r2SCAN+rVV10 predicts that ordered K2.5Li0.5Bi (P63/mmc) has a nearest neighbours (Li–Bi) of 2.65 Å, a nearest neighbours (K–Li) of 3.53 Å and a nearest neighbours (K–Bi) of 3.54 Å.
r2SCAN+U predicts that VSrF6 (P-1) has an elastic constant (C11) of 67.9 GPa, an elastic constant (C12) of 44.3 GPa, an elastic constant (C13) of 37.8 GPa, an elastic constant (C22) of 75.6 GPa, an elastic constant (C23) of 34.7 GPa and an elastic constant (C33) of 75.1 GPa.